DFT results

| formula | symmetry | case | functional | remark | result |
|---|---|---|---|---|---|
| Ca2CuF2O2 | I4/mmm | - | r2SCAN | - | density of states within about 0.2 eV of the Fermi level 0.105 states/eV per atom |
| BeCu2PbSe4 | I-42m | on the lattice of BeCu2GeSe4 | WC | - | density of states within about 0.2 eV of the Fermi level 0.296 states/eV per atom |
| AlCuMg | Imma | under 20 GPa pressure | vdW-DF2 | - | density of states within about 0.2 eV of the Fermi level 0.205 states/eV per atom |
| CaNiZn | Imma | - | AM05 | - | density of states within about 0.2 eV of the Fermi level 0.639 states/eV per atom |
| Co2GaGe | Fm-3m | biaxial ε∥ = +1.5%, (001) plane | HSEsol | - | density of states within about 0.2 eV of the Fermi level 0.250 states/eV per atom; spin polarisation near the Fermi level -4.50 %; largest spin moment on one atom 1.056 μB; energy relative to the unstrained cell 3.928 meV/atom; mean in-plane stress, positive in tension 4.090 GPa |
| RuSi | P4/nmm | using the PtSi cell parameters | MS2 | - | density of states within about 0.2 eV of the Fermi level 0.646 states/eV per atom; mean Fermi velocity 3.703 10⁵ m/s; spin polarisation near the Fermi level 13.88 %; largest spin moment on one atom 0.585 μB |
| B2InMn2 | Cmmm | - | PBEsol+SOC | - | density of states within about 0.2 eV of the Fermi level 0.732 states/eV per atom |
| vulcanite CuTe | Pmmn | - | OFR2 | doubtful | density of states within about 0.2 eV of the Fermi level 0.356 states/eV per atom |
| alpha-Ti | - | +1% uniaxial strain parallel to [11-20] | r2SCAN | - | density of states within about 0.2 eV of the Fermi level 0.943 states/eV per atom; mean Fermi velocity 3.095 10⁵ m/s; energy relative to the unstrained cell 0.801 meV/atom; uniaxial stress, positive in tension 1.409 GPa |
| Ba2CrO4 | I4/mmm | - | LDA+U | - | density of states within about 0.2 eV of the Fermi level 0.431 states/eV per atom; spin polarisation near the Fermi level 100 %; largest spin moment on one atom 2.092 μB |
| AuCa2CuP2 | P-6m2 | biaxial ε∥ = -0.5%, (10-10) plane | r2SCAN | - | density of states within about 0.2 eV of the Fermi level 0.172 states/eV per atom; energy relative to the unstrained cell 0.423 meV/atom; mean in-plane stress, positive in tension -0.716 GPa |
| BaSbAs | P21/m | - | HSE06 | doubtful | density of states within about 0.2 eV of the Fermi level 0.243 states/eV per atom |
| Ir2Zn3 | R-3m | - | LDA | - | density of states within about 0.2 eV of the Fermi level 0.896 states/eV per atom |
| Cd4SnTe5 | Immm | using the Pb4SnTe5 cell parameters | r2SCAN+SOC | - | density of states within about 0.2 eV of the Fermi level 0.202 states/eV per atom |
| SrBa | Pm-3m | - | TM | - | density of states within about 0.2 eV of the Fermi level 1.540 states/eV per atom; mean Fermi velocity 2.460 10⁵ m/s |
| Zr4B2SnGe | P-6m2 | on the lattice of Nb4B2SnGe | SCAN | - | density of states within about 0.2 eV of the Fermi level 0.391 states/eV per atom |
| CSc2Se | P63/mmc | using the Y2CSe cell parameters | LDA | - | density of states within about 0.2 eV of the Fermi level 0.094 states/eV per atom |
| CN2Zr4 | I-4m2 | using the Nb4CN2 cell parameters | r2SCAN+D3(BJ)-ATM+SOC | - | density of states within about 0.2 eV of the Fermi level 0.601 states/eV per atom |
| AlW3 | Pm-3n | - | HSE06 | - | density of states within about 0.2 eV of the Fermi level 0.302 states/eV per atom |
| GeSY2 | R-3m | - | PBEsol | - | density of states within about 0.2 eV of the Fermi level 0.297 states/eV per atom; mean Fermi velocity 4.446 10⁵ m/s; shear modulus (Hill average) 42.92 GPa; Young's modulus (Hill average) 109.0 GPa; elastic constant C11 122.9 GPa; elastic constant C12 53.93 GPa |
| Au3CuAg2 | C2/m | - | PBEsol+D3(BJ) | - | density of states within about 0.2 eV of the Fermi level 0.267 states/eV per atom |
| AuGeTe4 | C2/m | biaxial ε∥ = -2.4%, (010) plane | BEEF-vdW | - | density of states within about 0.2 eV of the Fermi level 0.572 states/eV per atom; energy relative to the unstrained cell 4.072 meV/atom; mean in-plane stress, positive in tension -0.849 GPa |
| Mo2PdSi3 | Amm2 | using the Mo2GeSi3 cell parameters | r2SCAN | - | density of states within about 0.2 eV of the Fermi level 0.720 states/eV per atom |
| AlLa | Pm-3m | using the YAl cell parameters | vdW-DF-C09 | - | density of states within about 0.2 eV of the Fermi level 0.437 states/eV per atom; mean Fermi velocity 4.589 10⁵ m/s |